Simulation summary

MACE-MPA-0 (machine-learned potential) gives Sn3MnO (tin manganese oxide) [Pm-3m] (remark: without LO-TO splitting) a highest zone-center phonon of 165 cm⁻¹.